DFT results

crystal	case	method	remark	fluorine–sulfur bond length [Å]	d(F–Ru_surf) [Å]	height h above the top non-H atom of the adsorbate-free slab [Å]
Ru(0001)-(2×2) with 0.25 ML of O in hcp sites	F atom (bonded to S, and to Ru of the surface; one of 2 alike) of intact adsorbed SF4, surface concentration Γ = 0.99 nm⁻²	r2SCAN+rVV10	at best metastable, as a reacted form is lower; a bond of the surface opens	1.84	2.19	1.0